crystal  case  theory  remark  deepest penetration of the xenon projectile beneath the uppermost slab atom (negative if it stays above that atom) [Å]  nearest approach of the impinging particle to any platinum atom [Å]
clean Pt(111) surface  one impact of a neutral 4 eV Xe atom, polar angle of incidence 45°, impact parameters of 0.94 Å and 1.90 Å with respect to two first-layer Pt atoms, surface temperature 0 K  r2SCAN molecular dynamics  one trajectory, not a mean  -2.08  2.37